Compound  Symmetry  System  Theory  Result  observed
Co1 F6 Fe1  P2/c, monoclinic  -  r2SCAN+U  total magnetic moment per atom 0.00 μB/atom  -
double perovskite La2FeCrO6  R-3, rhombohedral  -  r2SCAN+U  computed direct gap E_g^dir 2.03 eV  -
inverse spinel cobalt ferrite  P4_122, tetragonal  transition: Curie  r2SCAN+U fit to orders, Monte Carlo  Curie temperature from exchange parameters fitted to energies of magnetic configurations 720 K  CoFe2O4 (spinel, Fd-3m): Curie temperature = 793 K (approximate)
Br6 Na1 Rb2 Rh1  P-3m1, trigonal  -  HSE06  computed direct gap E_g^dir 3.00 eV  -